Simulation summary

r2SCAN meta-GGA run on Ti6C5 [C2/m] finished: V/N = 11 Å^3/atom
r2SCAN+D3(BJ) run on Nb2YK2CsO8 [P-3m1] finished: ΔEf = -2.9 eV/atom